First-principles data

Compound, Case, Functional, Remark, Total energy difference with respect to the Pca2_1 ferroelectric film [meV per formula unit]
non-polar orthorhombic (Pbcn) HfO2 with Sn on 6.25% of the cation sites, "clamped to the polar phase's (001) plane at -2% biaxial strain, in its own lowest orientation, one quasi-random Hf30Sn2O64 cell", DFT (PBEsol), not checked against measurements, 6.6
Zn-doped tetragonal (P42/nmc) ZrO2 with Zn on 3.12% of cation sites and compensating vacancies on 1.56% of O sites, "coherent with the (111) plane of the polar phase at -2% biaxial strain, in its own most stable orientation, one SQS supercell (Zr31ZnO63)", r2SCAN+rVV10, this method missed its lab check, -5.0